Relaxed structures from a DFT study of these cases:
- an O vacancy with added Cl near the interface of Al2O3 on Si(001)
- an O vacancy near the interface of Al2O3 on Si(001)

They can include metastable forms and reference structures, such as a clean host or a free molecule. Learned potentials proposed many of the starting structures, and made any amorphous part.

A periodic cell (Al54ClH4O92Si104, charge +1), relaxed in r2SCAN:
255
Lattice="10.8885 0 0 0 10.8885 0 0.0498 0.3116 31.9149" pbc="T T T"
O 1.474 4.247 0.008
O 4.045 7.077 0.106
Si 0.255 5.291 0.519
Si 5.12 5.91 0.538
Si 6.013 10.426 0.49
Si 8.374 2.569 0.551
Si 7.744 8.756 0.629
Si 10.704 0.426 0.685
Si 2.578 3.186 0.683
Si 3.054 8.242 0.709
Si 6.875 1.325 1.847
Si 1.396 6.951 1.808
Si 6.821 6.965 1.834
Si 1.446 1.544 1.944
Si 9.582 4.154 1.866
Si 9.501 9.681 1.882
Si 4.116 4.328 1.984
Si 4.323 9.669 1.994
Si 2.852 0.146 3.224
Si 5.524 2.825 3.156
Si 8.221 5.579 3.154
Si 0.043 8.299 3.173
Si 0.024 2.844 3.313
Si 2.719 5.646 3.313
Si 8.217 0.121 3.351
Si 5.555 8.257 3.366
Si 6.873 4.205 4.538
Si 1.431 9.663 4.543
Si 4.164 1.518 4.6
Si 1.396 4.23 4.643
Si 9.569 6.94 4.563
Si 9.585 1.488 4.676
Si 4.123 6.946 4.669
Si 6.891 9.623 4.708
Si 5.509 5.546 5.946
Si 0.087 0.11 5.96
Si 5.496 0.135 5.99
Si 2.781 2.855 5.969
Si 8.214 2.879 5.97
Si 0.032 5.593 5.972
Si 2.764 8.326 5.972
Si 8.255 8.262 6.016
Si 1.427 1.476 7.339
Si 6.87 1.503 7.331
Si 4.152 4.207 7.319
Si 9.575 4.227 7.348
Si 1.417 6.949 7.326
Si 6.859 6.897 7.346
Si 9.622 9.65 7.333
Si 4.122 9.657 7.355
Si 2.769 0.118 8.723
Si 8.243 0.128 8.671
Si 0.046 2.836 8.694
Si 5.509 2.861 8.681
Si 2.794 5.575 8.666
Si 8.222 5.566 8.73
Si 0.075 8.303 8.696
Si 5.49 8.272 8.701
Si 4.165 1.491 10.023
Si 1.429 4.215 10.017
Si 9.592 6.973 10.049
Si 6.879 9.655 10.025
Si 9.566 1.478 10.085
Si 6.868 4.185 10.08
Si 4.147 6.888 10.086
Si 1.4 9.64 10.098
Si 5.548 0.156 11.373
Si 2.806 2.848 11.352
Si 0.059 5.585 11.358
Si 2.766 8.25 11.426
Si 8.23 8.325 11.423
Si 8.182 2.809 11.473
Si 5.549 5.542 11.466
Si 10.899 10.99 11.463
Si 1.437 1.505 12.694
Si 9.558 4.267 12.705
Si 4.196 9.654 12.654
Si 4.206 4.094 12.771
Si 1.386 6.883 12.794
Si 6.944 6.936 12.809
Si 6.835 1.434 12.902
Si 9.49 9.686 12.895
Si 0.057 2.92 13.965
Si 2.845 5.472 14.031
Si 2.823 10.985 13.968
Si 5.57 8.38 14.054
Si 8.289 5.564 14.212
Si 10.827 8.218 14.152
Si 5.45 2.733 14.304
Si 8.12 11.017 14.413
Si 4.212 6.95 15.233
Si 1.415 9.646 15.242
Si 1.477 4.141 15.384
Si 9.697 1.634 15.465
Si 6.858 4.217 15.531
Si 4.02 1.24 15.637
Si 9.593 6.904 15.727
Si 6.679 9.546 15.811
Si 0.527 0.489 16.446
Si 2.713 8.192 16.44
Si 2.16 2.215 16.613
Si 5.661 5.843 16.649
O 9.386 2.705 16.713
Si 0.601 5.835 16.734
O 1.679 7.079 17.106
Si 7.925 7.989 17.112
Si 4.807 10.443 17.251
Cl 6.918 1.432 17.36
Si 8.058 3.38 17.453
O 6.806 6.763 17.505
O 3.684 9.084 17.608
H 4.799 5.237 17.688
H 0.113 0.177 17.855
O 0.509 5.092 18.192
O 2.183 2.335 18.28
O 8.476 8.681 18.456
O 4.953 11.038 18.833
Al 1.585 0.832 19.309
Al 1.042 3.606 19.255
O 1.754 9.961 19.315
O 5.268 7.771 19.439
Al 3.583 8.492 19.42
Al 6.899 0.788 19.561
O 8.67 0.577 19.694
O 0.273 2.016 19.654
O 2.482 4.645 19.653
O 5.484 4.758 19.834
Al 1.15 6.03 19.751
Al 6.226 6.328 19.765
O 7.885 5.662 19.877
O 2.233 7.477 19.883
Al 8.615 9.579 19.99
O 10.709 7.202 20.15
O 6.464 2.297 20.315
Al 7.389 3.885 20.263
Al 0.872 8.76 20.365
O 6.831 10.066 20.374
O 0.173 4.673 20.515
O 2.779 1.095 20.603
Al 9.759 1.601 20.638
Al 3.936 4.468 20.577
Al 4.274 11.072 20.568
Al 9.139 6.594 20.745
O 10.235 9.685 20.728
O 4.144 9.372 20.866
Al 5.861 8.667 21.043
O 8.943 3.116 21.105
O 8.187 8.105 21.134
O 4.107 3.071 21.646
O 5.989 6.83 21.585
O 5.202 0.725 21.966
O 10.58 0.951 22.049
O 3.428 5.559 21.974
Al 2.696 2.05 22.082
Al 5.79 2.494 22.131
O 6.866 4.093 22.077
O 1.381 9.215 22.116
Al 10.534 4.421 22.172
O 1.461 3.297 22.308
O 9.085 5.63 22.265
Al 10.637 10.048 22.498
Al 4.68 6.526 22.701
O 6.195 9.153 22.791
O 7.339 1.685 22.896
Al 8.325 3.123 22.932
Al 8.204 8.46 22.905
Al 6.66 10.935 22.943
Al 2.203 4.751 22.978
O 0.738 5.696 23.032
Al 7.284 5.552 23.155
O 10.001 8.343 23.195
O 8.352 10.239 23.235
O 3.973 7.949 23.344
O 2.099 1.027 23.359
O 10.057 3.154 23.426
Al 2.441 8.796 23.424
Al 0.336 1.75 23.601
O 5.522 5.58 23.898
O 5.288 2.754 23.98
Al 10.909 7.039 23.978
O 7.647 7.149 23.952
O 10.722 10.856 24.247
O 7.96 4.318 24.327
Al 4.98 9.209 24.306
O 3.001 4.145 24.398
O 1.464 7.9 24.605
O 3.23 9.874 24.635
O 5.767 10.857 24.55
Al 4.759 4.251 24.695
Al 9.111 10.497 24.84
Al 2.171 0.489 25.104
Al 5.085 1.452 25.117
O 1.015 2.08 25.356
O 10.25 6.158 25.354
Al 8.875 5.053 25.612
O 3.451 1.626 25.712
Al 7.387 7.682 25.662
O 5.7 8.294 25.662
O 8.536 9.055 25.684
Al 2.304 3.206 25.864
O 8.551 0.626 26.182
Al 1.97 8.435 26.252
O 7.712 6.092 26.442
O 1.457 10.229 26.429
O 4.49 4.385 26.471
O 1.848 4.956 26.499
O 5.885 2.059 26.574
O 9.88 4.224 26.823
O 3.455 7.463 26.779
Al 0.279 5.739 26.926
Al 3.373 5.723 27.076
Al 7.357 1.389 27.187
O 0.775 7.517 27.2
Al 5.182 8.123 27.434
Al 8.222 9.764 27.361
Al 4.719 2.892 27.682
O 7.261 8.287 27.671
Al 0.417 10.866 27.745
O 2.73 2.937 27.755
O 9.937 9.726 27.938
Al 9.684 2.98 28.014
O 7.97 2.658 28.191
Al 7.613 6.585 28.178
O 7.048 10.896 28.209
O 10.616 1.515 28.348
O 5.656 6.557 28.273
O 4.681 9.443 28.384
O 9.435 6.878 28.53
Al 10.622 8.138 28.498
O 0.529 5.219 28.684
O 4.43 1.369 28.763
Al 2.702 1.551 28.947
O 3.313 5.3 28.859
O 1.808 10.941 28.925
O 5.598 3.795 28.955
Al 1.914 4.202 28.959
Al 5.453 10.771 29.125
O 7.963 5.222 29.3
Al 5.002 5.415 29.429
Al 7.276 3.641 29.544
Al 9.816 5.406 29.628
O 9.921 3.516 29.698
O 1.649 2.677 29.919
O 0.562 8.593 29.884
Al 10.848 2.063 30.199
Al 1.418 9.942 30.376
O 5.712 10.935 30.838
O 0.405 0.418 31.034
O 5.544 5.545 31.04
O 7.54 3.151 31.158
O 10.312 6.023 31.165
H 8.215 8.692 31.159
H 3.454 2.883 31.52
O 2.645 9.6 31.487
O 9.79 1.969 31.883

A periodic cell (Al54ClH4O92Si104, charge -1), relaxed in r2SCAN:
255
Lattice="10.8885 0 0 0 10.8885 0 0.0498 0.3116 31.9149" pbc="T T T"
O 1.483 4.282 0.001
O 4.065 7.12 0.086
Si 8.387 2.594 0.548
Si 0.26 5.319 0.51
Si 5.129 5.943 0.521
Si 6.027 10.457 0.492
Si 7.762 8.796 0.625
Si 10.715 0.449 0.683
Si 2.591 3.224 0.667
Si 3.069 8.28 0.692
Si 6.887 1.363 1.842
Si 1.407 6.991 1.786
Si 6.834 7 1.816
Si 1.462 1.579 1.928
Si 9.594 4.187 1.859
Si 9.514 9.718 1.883
Si 4.127 4.371 1.97
Si 4.333 9.704 1.985
Si 5.543 2.876 3.141
Si 8.239 5.623 3.14
Si 2.871 0.193 3.213
Si 0.067 8.344 3.162
Si 8.234 0.167 3.344
Si 0.043 2.884 3.301
Si 2.734 5.694 3.295
Si 5.573 8.297 3.352
Si 6.891 4.257 4.526
Si 9.588 6.99 4.545
Si 1.45 9.712 4.533
Si 4.184 1.576 4.581
Si 1.411 4.281 4.625
Si 9.602 1.537 4.666
Si 4.137 6.994 4.655
Si 6.907 9.672 4.692
Si 0.109 0.166 5.949
Si 5.528 5.602 5.931
Si 5.521 0.198 5.966
Si 2.804 2.916 5.95
Si 8.236 2.936 5.958
Si 0.053 5.65 5.953
Si 8.278 8.321 5.997
Si 2.786 8.38 5.962
Si 1.451 1.541 7.318
Si 6.889 1.562 7.319
Si 4.171 4.268 7.304
Si 9.598 4.29 7.329
Si 1.432 7.006 7.313
Si 6.88 6.965 7.322
Si 4.149 9.73 7.326
Si 9.641 9.711 7.32
Si 2.794 0.184 8.696
Si 8.273 0.199 8.662
Si 0.08 2.91 8.673
Si 5.524 2.921 8.667
Si 2.818 5.642 8.653
Si 8.244 5.636 8.7
Si 0.094 8.368 8.682
Si 5.524 8.361 8.669
Si 4.178 1.55 10.012
Si 1.463 4.277 10.013
Si 6.883 4.268 10.043
Si 4.164 7 10.038
Si 9.605 7.038 10.031
Si 6.91 9.73 10.019
Si 9.607 1.556 10.064
Si 1.426 9.715 10.069
Si 0.096 5.671 11.335
Si 0.057 0.179 11.445
Si 5.568 0.227 11.364
Si 2.824 2.896 11.361
Si 8.214 2.904 11.422
Si 5.561 5.659 11.394
Si 2.795 8.348 11.404
Si 8.262 8.396 11.419
Si 1.474 1.541 12.74
Si 4.234 4.226 12.689
Si 9.595 4.349 12.666
Si 4.21 9.739 12.665
Si 6.878 1.541 12.838
Si 1.414 6.985 12.769
Si 6.926 7.025 12.781
Si 9.555 9.753 12.87
Si 0.053 2.982 13.954
Si 2.845 5.544 13.978
Si 2.905 0.183 14.059
Si 8.327 5.684 14.141
Si 5.55 8.437 14.063
Si 5.507 2.918 14.185
Si 0.045 8.345 14.176
Si 8.141 0.179 14.309
Si 4.171 6.98 15.224
Si 1.468 4.215 15.337
Si 9.63 1.724 15.42
Si 1.543 9.698 15.39
Si 6.95 4.327 15.473
Si 4.189 1.494 15.569
Si 9.572 7.037 15.663
Si 6.602 9.765 15.727
Si 0.548 0.646 16.371
Si 2.232 2.321 16.541
Si 5.722 5.937 16.619
Si 2.671 8.059 16.628
Si 0.452 5.797 16.708
Si 8.343 3.082 16.965
Si 7.897 8.203 17.007
O 1.495 7.001 17.12
Si 4.692 10.69 17.173
Cl 7.088 1.384 17.274
O 6.826 6.968 17.311
H 4.956 5.3 17.708
H 0.178 0.386 17.8
O 3.572 8.324 17.916
O 2.152 2.382 18.223
O 0.394 5.022 18.16
O 8.453 8.814 18.398
O 8.564 3.476 18.497
O 5.171 0.341 18.868
Al 1.588 0.826 19.216
Al 0.973 3.606 19.216
O 1.484 9.989 19.283
Al 6.912 0.795 19.525
Al 3.704 8.133 19.59
O 8.711 0.577 19.684
O 0.313 2.01 19.689
O 2.391 4.648 19.66
Al 1.083 6.029 19.74
O 5.439 7.582 19.696
O 5.297 4.724 19.826
O 7.894 5.565 19.907
Al 8.626 9.597 19.971
Al 7.766 3.734 20.145
Al 6.234 6.096 20.095
O 10.638 7.217 20.067
O 2.186 7.415 20.129
O 6.623 2.336 20.292
Al 0.834 8.764 20.372
O 2.8 1.014 20.535
O 0.116 4.695 20.522
O 6.908 10.11 20.47
Al 4.33 11.033 20.475
Al 3.825 4.41 20.593
Al 9.826 1.53 20.658
Al 9.133 6.552 20.735
O 4.23 9.331 20.799
O 10.159 9.621 20.837
Al 6.002 8.66 21.044
O 8.098 8.043 21.124
O 9.104 3.075 21.23
O 4.081 3.003 21.636
O 6.121 6.57 21.85
O 5.234 0.717 21.901
Al 2.688 1.943 22.031
Al 5.835 2.494 22.041
O 3.412 5.482 22.046
O 10.61 0.905 22.09
O 6.93 4.029 22.085
O 1.37 9.216 22.146
Al 10.479 4.344 22.162
O 1.438 3.198 22.312
O 9.091 5.629 22.283
Al 10.63 10.012 22.544
Al 4.663 6.429 22.804
O 6.2 9.091 22.799
O 7.358 1.637 22.908
Al 8.22 8.4 22.905
Al 6.665 10.897 22.879
Al 8.313 3.089 23.009
Al 2.168 4.652 22.998
Al 7.233 5.539 23.123
O 0.715 5.601 23.061
O 10.003 8.289 23.216
O 3.978 7.915 23.323
O 8.345 10.178 23.259
O 2.122 0.975 23.376
Al 2.433 8.742 23.418
O 10.054 3.122 23.529
Al 0.349 1.729 23.615
O 5.289 2.713 23.966
O 5.486 5.546 24.049
Al 10.905 6.968 23.963
O 7.668 7.116 23.99
Al 4.987 9.165 24.291
O 10.712 10.817 24.288
O 2.971 4.073 24.433
O 7.934 4.312 24.354
O 5.75 10.815 24.506
O 1.469 7.826 24.598
Al 4.736 4.169 24.72
O 3.216 9.79 24.676
Al 9.093 10.464 24.852
Al 2.181 0.438 25.109
Al 5.09 1.409 25.087
O 1.024 2.014 25.392
O 10.252 6.143 25.376
Al 8.866 5.051 25.608
O 3.465 1.569 25.73
Al 7.388 7.659 25.661
O 5.706 8.283 25.678
O 8.533 9.032 25.73
Al 2.304 3.146 25.883
O 8.553 0.601 26.203
Al 1.982 8.408 26.225
O 1.456 10.192 26.438
O 4.473 4.321 26.499
O 1.847 4.913 26.544
O 7.722 6.09 26.471
O 5.88 2.012 26.57
O 9.871 4.219 26.832
O 3.461 7.429 26.781
Al 0.279 5.726 26.926
Al 3.384 5.69 27.076
Al 7.353 1.365 27.188
O 0.788 7.502 27.206
Al 5.181 8.102 27.441
Al 8.222 9.74 27.39
Al 4.718 2.847 27.68
O 7.243 8.283 27.727
Al 0.409 10.86 27.723
O 2.718 2.892 27.761
Al 9.673 2.967 28.004
O 9.942 9.716 27.967
O 7.962 2.64 28.189
Al 7.613 6.582 28.192
O 7.046 10.883 28.228
O 10.609 1.507 28.346
O 5.645 6.526 28.267
O 4.675 9.415 28.406
Al 10.638 8.125 28.505
O 9.433 6.881 28.551
O 0.521 5.215 28.694
O 4.42 1.341 28.776
Al 1.905 4.184 28.922
O 3.311 5.271 28.864
O 1.79 10.931 28.923
Al 2.693 1.531 28.959
O 5.595 3.761 28.962
Al 5.45 10.749 29.13
O 7.957 5.214 29.306
Al 4.999 5.386 29.423
Al 7.278 3.628 29.537
Al 9.812 5.4 29.625
O 9.909 3.508 29.69
O 1.642 2.672 29.922
O 0.57 8.566 29.906
Al 10.842 2.06 30.187
Al 1.404 9.937 30.371
O 5.72 10.945 30.84
O 0.393 0.416 31.031
O 5.542 5.557 31.031
O 7.544 3.158 31.157
O 10.299 6.026 31.162
H 8.234 8.744 31.151
H 3.468 2.931 31.499
O 2.655 9.638 31.471
O 9.801 1.991 31.88

A periodic cell (Al54ClH4O92Si104, charge +1), relaxed in HSE06:
255
Lattice="10.8885 0 0 0 10.8885 0 0.0498 0.3116 31.9149" pbc="T T T"
O 1.473 4.246 0.029
O 4.047 7.069 0.117
Si 0.252 5.282 0.531
Si 5.122 5.906 0.542
Si 6.016 10.42 0.502
Si 8.376 2.562 0.556
Si 7.747 8.759 0.644
Si 10.703 0.427 0.699
Si 2.575 3.185 0.696
Si 3.053 8.23 0.711
Si 6.882 1.318 1.849
Si 1.4 6.942 1.812
Si 6.824 6.964 1.835
Si 9.585 4.146 1.873
Si 9.504 9.68 1.893
Si 1.447 1.545 1.957
Si 4.123 4.324 1.986
Si 4.324 9.659 1.991
Si 8.229 5.58 3.148
Si 2.863 0.145 3.219
Si 5.536 2.822 3.15
Si 0.054 8.299 3.17
Si 0.03 2.845 3.32
Si 2.729 5.644 3.312
Si 8.225 0.121 3.352
Si 5.563 8.255 3.362
Si 6.888 4.203 4.525
Si 1.446 9.661 4.532
Si 4.179 1.516 4.589
Si 1.409 4.229 4.64
Si 9.583 6.938 4.551
Si 9.595 1.485 4.672
Si 4.136 6.943 4.663
Si 6.901 9.621 4.701
Si 0.105 0.11 5.943
Si 5.529 5.542 5.928
Si 5.512 0.137 5.978
Si 2.801 2.853 5.955
Si 8.229 2.881 5.956
Si 0.049 5.598 5.96
Si 2.78 8.328 5.957
Si 8.274 8.262 6
Si 1.447 1.474 7.315
Si 6.887 1.507 7.312
Si 4.179 4.201 7.297
Si 9.596 4.225 7.326
Si 6.883 6.894 7.321
Si 1.438 6.953 7.308
Si 9.646 9.65 7.311
Si 4.14 9.659 7.335
Si 8.273 0.138 8.637
Si 2.826 5.576 8.63
Si 2.785 0.119 8.699
Si 0.078 2.843 8.664
Si 5.531 2.861 8.667
Si 8.245 5.561 8.7
Si 0.102 8.311 8.675
Si 5.517 8.272 8.664
Si 4.177 1.488 9.997
Si 9.601 1.486 10.044
Si 1.474 4.216 9.981
Si 4.179 6.888 10.045
Si 9.625 6.959 10.005
Si 6.908 9.659 9.973
Si 6.892 4.192 10.059
Si 1.428 9.645 10.082
Si 5.563 0.139 11.319
Si 2.837 2.856 11.335
Si 0.119 5.595 11.312
Si 8.26 8.318 11.347
Si 0.045 0.127 11.433
Si 8.229 2.822 11.429
Si 5.569 5.554 11.44
Si 2.807 8.242 11.386
Si 9.631 4.275 12.645
Si 4.235 9.629 12.621
Si 1.469 1.527 12.687
Si 6.857 1.433 12.805
Si 4.23 4.111 12.759
Si 1.448 6.879 12.765
Si 6.965 6.971 12.751
Si 9.526 9.656 12.802
Si 2.876 10.981 13.911
Si 0.096 2.951 13.973
Si 2.869 5.468 14.056
Si 8.373 5.632 14.088
Si 0.022 8.257 14.077
Si 5.596 8.371 14.055
Si 5.517 2.734 14.239
Si 8.106 10.948 14.251
Si 1.449 9.704 15.214
Si 9.616 1.555 15.26
Si 4.272 6.919 15.27
Si 6.991 4.251 15.382
Si 1.507 4.145 15.453
Si 4.061 1.259 15.556
Si 9.652 6.978 15.619
Si 6.72 9.591 15.78
Si 0.46 0.557 16.367
Si 2.755 8.234 16.426
Si 2.203 2.158 16.608
Si 5.825 5.819 16.64
Si 8.484 2.991 16.696
Si 0.601 5.913 16.696
Si 8.016 8.05 17.033
O 1.707 7.119 17.051
Si 4.859 10.5 17.237
Cl 6.873 1.741 17.431
O 6.956 6.802 17.36
O 3.734 9.129 17.623
H 10.905 0.175 17.732
H 5.077 5.172 17.74
O 9.198 3.536 18.02
O 2.466 1.976 18.192
O 0.381 5.273 18.193
O 8.537 8.703 18.4
O 5.091 11.069 18.833
Al 10.593 3.806 19.059
Al 1.55 0.974 19.304
O 1.485 10.126 19.285
O 5.357 7.68 19.438
Al 3.709 8.375 19.362
Al 6.861 0.737 19.617
O 0.15 2.128 19.556
O 8.625 0.525 19.653
Al 1.198 6.061 19.712
O 2.435 4.832 19.751
O 2.229 7.593 19.777
O 7.868 5.511 19.914
Al 6.243 6.254 19.936
O 5.465 4.705 19.97
Al 8.603 9.49 19.986
O 10.765 7.239 20.195
Al 0.853 8.833 20.326
O 6.427 2.267 20.358
O 6.866 9.999 20.432
Al 7.267 3.849 20.457
O 10.641 4.844 20.499
Al 9.72 1.508 20.623
Al 3.844 4.48 20.621
Al 4.214 11.08 20.553
O 2.717 1.075 20.657
Al 9.255 6.402 20.755
O 4.162 9.359 20.756
O 10.157 9.666 20.797
O 8.86 3.02 21.095
O 8.21 7.954 21.105
Al 5.85 8.646 21.066
O 4.032 3.061 21.69
O 5.961 6.823 21.654
O 5.184 0.678 21.944
O 10.582 0.94 22.039
Al 2.558 2.109 22.053
O 3.444 5.566 22.077
O 1.368 9.238 22.125
Al 5.705 2.439 22.189
O 1.368 3.421 22.213
O 6.819 4.042 22.2
Al 10.542 4.389 22.243
O 9.026 5.552 22.361
Al 10.615 10.026 22.506
Al 4.684 6.524 22.796
O 6.122 9.13 22.802
O 7.296 1.64 22.938
Al 8.237 8.375 22.862
Al 6.629 10.884 22.938
Al 8.291 3.073 22.981
Al 2.179 4.778 22.998
O 0.705 5.709 23.048
O 10.001 8.32 23.235
O 8.305 10.162 23.231
Al 7.292 5.507 23.258
O 2.016 1.128 23.391
O 10.026 3.098 23.448
O 3.936 7.947 23.384
Al 2.406 8.796 23.436
Al 0.251 1.68 23.667
O 5.236 2.722 24.007
O 5.515 5.558 23.981
Al 10.898 7.031 24.024
O 7.625 7.138 23.973
Al 4.947 9.208 24.316
O 10.646 10.843 24.252
O 2.937 4.109 24.415
O 7.956 4.26 24.41
O 1.452 7.898 24.634
O 3.198 9.916 24.594
O 5.741 10.84 24.558
Al 4.7 4.217 24.711
Al 9.041 10.447 24.838
Al 2.151 0.496 25.118
Al 5.057 1.423 25.143
O 0.967 2.038 25.431
O 10.247 6.132 25.39
O 3.424 1.616 25.737
Al 8.868 5.041 25.663
Al 7.354 7.676 25.676
O 5.669 8.294 25.68
O 8.516 9.023 25.715
Al 2.268 3.179 25.895
O 8.5 0.584 26.186
Al 1.94 8.413 26.286
O 1.442 10.21 26.436
O 4.451 4.358 26.485
O 1.829 4.934 26.539
O 7.702 6.094 26.459
O 5.857 2.033 26.596
O 3.43 7.448 26.803
O 9.872 4.217 26.866
Al 0.265 5.724 26.966
Al 3.358 5.706 27.102
Al 7.333 1.369 27.203
O 0.752 7.502 27.23
Al 8.2 9.752 27.375
Al 5.167 8.113 27.456
Al 4.695 2.873 27.7
O 7.233 8.278 27.694
O 2.714 2.919 27.778
Al 0.4 10.854 27.752
O 9.918 9.718 27.945
Al 9.668 2.963 28.04
O 7.956 2.639 28.198
Al 7.598 6.577 28.193
O 7.031 10.882 28.231
O 5.637 6.539 28.28
O 10.596 1.497 28.371
O 4.669 9.43 28.407
Al 10.594 8.134 28.519
O 9.416 6.868 28.556
O 0.52 5.212 28.717
O 4.408 1.354 28.787
O 3.304 5.28 28.879
O 1.789 10.932 28.934
Al 2.683 1.538 28.966
O 5.588 3.778 28.965
Al 1.902 4.188 28.969
Al 5.439 10.757 29.146
O 7.951 5.207 29.304
Al 4.995 5.398 29.439
Al 7.266 3.627 29.553
Al 9.803 5.392 29.647
O 9.909 3.502 29.714
O 1.636 2.667 29.934
O 0.531 8.602 29.897
Al 10.839 2.05 30.211
Al 1.404 9.935 30.387
O 5.712 10.926 30.854
O 5.54 5.541 31.045
O 0.407 0.416 31.055
O 7.541 3.146 31.168
O 10.301 6.006 31.182
H 8.226 8.697 31.178
H 3.439 2.88 31.528
O 2.631 9.578 31.489
O 9.79 1.963 31.894
